First-principles data

Task: estimate the r2SCAN result for HfPtSi in P4/nmm.
Answer: heat of formation -0.96 eV atom⁻¹

Q: What does r2SCAN give for KNa<sub>2</sub>CoO<sub>4</sub> in I-42m?
A: The volume per atom is 14.5 A^3/atom.

Task: estimate the PBE result for CsNaO in P4/nmm.
Answer: magnetization M 0.00 μB per atom

Task: estimate the r2SCAN result for Cs<sub>6</sub>FeCrS<sub>6</sub> in Cm.
Answer: heat of formation -1.23 eV atom⁻¹

Q: What does r²SCANh give for RbLiLu<sub>2</sub>O<sub>4</sub> in R3m?
A: The volume per atom is 14.3 A^3/atom.

Task: estimate the HSE06 result for PdPtI<sub>4</sub> in P-1.
Answer: theoretical minimum direct band gap 1.61 eV

Task: estimate the HSE06 result for InTe2O5F in C2221.
Answer: theoretical energy gap 4.63 eV

Q: What does HSE06+D3 give for HI in Cmc2<sub>1</sub>?
A: The heat of formation is 0.00 eV atom⁻¹.

Task: estimate the PBE result for Hg3Ni2Te2Cl6 in P-3m1.
Answer: volume per atom 28.7 A^3/atom

Q: What does r2SCAN give for Ho<sub>4</sub>OsZn<sub>3</sub> in Im-3m?
A: The crystal density is 10.38 g/cc, the energy relative to competing phases is 40 meV atom⁻¹ and the electronic density of states at the Fermi level N(E<sub>F</sub>) is 0.41 per eV per atom.

Task: estimate the PBE result for BaGd2O4 in Cmcm.
Answer: heat of formation -3.17 eV atom⁻¹

Q: What does HSEsol give for CsKPbCl6 in F-43m?
A: The theoretical minimum direct band gap is 2.60 eV and the crystal density is 3.63 g/cc.

Q: What does r2SCAN give for RbHg<sub>2</sub> in P6/mmm?
A: The volume per atom is 35.9 A^3/atom.

Q: What does r²SCANh give for WBO<sub>4</sub> in I4<sub>1</sub>/amd?
A: The theoretical minimum direct band gap is 2.17 eV and the crystal density is 8.16 g/cc.

Task: estimate the PBE result for Ca<sub>2</sub>YH<sub>7</sub> in Immm.
Answer: volume per atom 11.3 A^3/atom

Q: What does r²SCAN+D4 give for SiBr<sub>2</sub> in P-1?
A: The heat of formation is -0.36 eV atom⁻¹.

Task: estimate the PBE0 result for Ba<sub>2</sub>LaOsO<sub>6</sub> in R-3.
Answer: theoretical energy gap 2.85 eV

Task: estimate the r2SCAN result for CeNiSn in Pnma.
Answer: largest site-resolved magnetic moment 0.87 μB, volume magnetization μ<sub>0M</sub> 0.00 T, absolute value of the spin polarization at E<sub>F</sub> 0.0 % and energy change from FM to the most stable non-FM ordering -1 meV per magnetic atom

Q: What does HSE06 give for Na2BaSn in P63mc?
A: The volume per atom is 35.7 A^3/atom.

Q: What does HSE06 give for CaIn<sub>2</sub>S<sub>4</sub> in R-3m?
A: The theoretical minimum direct band gap is 1.56 eV.
Measurements on CaIn2S4 (Fd-3m) find an optical gap of 2.03 eV (powder, direct, hydrothermal microspheres, UV-Vis DRS Tauc plot).

Q: What does HSE06 give for Ba<sub>3</sub>Er<sub>4</sub>O<sub>9</sub> in R3 (remark: 4f levels left out)?
A: The theoretical minimum direct band gap is 5.17 eV.

Q: What does PBEsol give for AlV(OH)<sub>6</sub> in P1 (remark: the magnetic order is undecided)?
A: The largest site-resolved magnetic moment is 1.50 μB, the volume magnetization μ<sub>0M</sub> is 0.24 T, the absolute value of the spin polarization at E<sub>F</sub> is 100 % and the energy change from FM to the most stable non-FM ordering is 4 meV per magnetic atom.

Task: estimate the HSE06 result for Al2S3 in Cc.
Answer: theoretical minimum direct band gap 4.06 eV
When Al2S3 (α, P61) is measured, the band gap is 4.1 eV (300 K).

Task: estimate the PBE result for Fe4HgBi12 in Im-3.
Answer: crystal density 10.67 g/cc, energy relative to competing phases 204 meV atom⁻¹, atomization energy per atom 2.75 eV atom⁻¹ and electronic density of states at the Fermi level N(E<sub>F</sub>) 0.95 per eV per atom